At the PBEsol on HSE06 geometries level, N on O's site next to N on O's site in alpha-Al2O3 (R-3c) (charge -1, spin 1/2, about C1 symmetry, nucleus: Al with 5 O at 1.87 to 1.98 Å and 1 N at 1.88 Å, 1.88 Å from the atom with the most spin) shows a ²⁷Al quadrupolar coupling constant of -6.58 MHz and a net spin within the atom's Voronoi cell of 0.006 electrons.